DFT results

| Compound | Case | Functional | Remark | Result |
|---|---|---|---|---|
| reduced-density amorphous InGaZnO4 (ρ = 4.75 g cm⁻³) | O atom (bonded to 1 In, 1 Ga and 1 Zn; 3.18 Å from the defect) at interstitial H (charge +1; as a hydroxyl; nearest metals Ga at 2.4 Å, In at 2.7 Å, Ga at 3.3 Å, Zn at 3.5 Å and Ga at 3.7 Å) | HSE06 on r²SCAN geometries | such values missed their lab check; a learned potential made the glass; the sign means little, as η is near 1 | ¹⁷O quadrupole coupling constant (C_Q) -5.57 MHz |
| (101)-oriented α-cristobalite SiO2 with a single-silanol surface concentration of 4.9 × 10¹⁴ cm⁻² | C atom (in C6H17HfN2; bonded to 3 H and N; 3.2 Å above the adsorbate-free surface's top heavy atom) of the adsorbed product of the step O-Hf(NEtMe)3* + H2 → O-HfH(NEtMe)2* + HNEtMe (earlier: Hf(NEtMe)4 binds at O-H and loses NEtMe as HNEtMe), coverage = 0.61/nm2 | PBEsol ΔSCF on r²SCAN+rVV10 geometries | its lab check passed, but had no case like this; the product may have lower forms | carbon 1s ionisation energy referred to the adsorbate-free surface's vacuum level after calibration against a single measured line 291.15 eV |